DFT results

At the GGA-PBEsol level, a silver-for-zinc substitution (AgZn) in AuCu2Zn (Pmm2, orthorhombic) (1 out of 8) shows a ΔE_sub of 0.5 eV.
According to HSE06+D3(BJ), Hf2TaSe4Te2 (C2/m, monoclinic) (remark: doubtful: it includes the strain energy of another functional's geometry) has an E_f of -1.1 eV per atom.
According to r2SCAN+rVV10, an atomically thin sheet of CaPb2Br6 (C2/m, monoclinic) (2-layer stack) has an ionisation energy of 7.2 eV.
According to HSE, the (101) surface of Sc5CuZn4 (P4/mmm) (9.6 Å film) has a calculated band gap of 0.0 eV.
According to optB88-vdW, a sheet of Ge2BiSb3Te8 (Pm) (2 layers) (remark: doubtful) has a work function φ of 5.3 eV.
At the HSE level, a gold-for-indium substitution (AuIn) in CuAu-type copper indium sulfide (1 out of 8) (remark: doubtful) shows a net μ_spin per cell of 0.250 Bohr magnetons and a largest local spin magnetic moment μ_spin of 0.032 Bohr magnetons.
At the GGA-PBEsol level, the (10-10) surface of SrThCl6 (R-3, rhombohedral) (9.8 Å slab) shows an electron affinity of 4.1 eV.
According to r2SCAN+D3(BJ), the (11-20) surface of Ca4In3 (R-3, rhombohedral) (14.5 Å slab) has a work function φ of 2.9 eV.
According to r²SCAN, CaZnGe2N4 (I-4, tetragonal) has a hole eff. mass (directional harmonic avg.) of 1.819 mₑ.
According to r²SCAN, the (100) surface of AgIn8 (I4/mmm, tetragonal) (19.6 Å slab) has a work function φ of 4.0 eV.
At the GGA-PBEsol level, RuRhNi2Cu8 (I4/mmm, tetragonal) shows an E_f of 0.1 eV per atom.
According to r2SCAN+rVV10, a neutral vacant antimony site (VSb) (site 1 of 2) in GaAl5As4Sb2 (P3m1, trigonal) (48 atoms per supercell) has a calculated energy separation between the highest filled and lowest empty states of 0.000 eV.
According to PBEsol+SOC, PrTiGe (P4/nmm) has an electronic DOS in a window of about ±0.2 eV centered on the Fermi energy of 3.349 states/eV per atom, a largest local spin magnetic moment μ_spin of 2.006 Bohr magnetons and a magnitude of the largest atomic orbital magnetic moment of 1.691 Bohr magnetons.
According to HSE, a neutral vacant phosphorus site (VP) in Al4P2AsSb (Amm2, orthorhombic) (48-atom supercell, elemental reference states) (remark: doubtful: it includes the strain energy of another functional's geometry) has a ΔEf of 4.0 eV.
According to GGA-PBEsol, neutral tin on the germanium site (SnGe) in Sn3GeSi2 (I-4m2, tetragonal) (30-atom supercell, elemental reference states) has a ΔEf of 0.1 eV.
At the LDA level, the (110) surface of MgSc4Al5 (P4/mmm, tetragonal) (4.5 Å slab) shows a calculated band gap of 0.0 eV.